DFT results

With PBEsol, we obtain for Mo2FeB2 (P4/mbm) (+2% uniaxial strain along [100], other dimensions held) a calculated band gap of 0.00 eV.